Task: estimate the GGA-PBEsol result for the band of the O-H stretch of weakly hydrogen-bonded OH bonded to Si (one mode per cell) at the reacting site before the step Al-O-H* + Hf(NMe2)4 → Al-O-Hf(NMe2)3* + HNMe2 (earlier: AlMe3 monomer binds at O-H and loses Me as CH4, then H2O replaces the grafted group's Me with OH, releasing CH4 (twice)) on hydroxylated α-cristobalite SiO$_{2}$(101) (single silanols, 4.9 OH/nm²) (slab model with a cell area of 1.6 nm²) (remark: not checked against measurements).
Answer: IR intensity per cell from the dynamic dipole normal to the surface 77 km/mol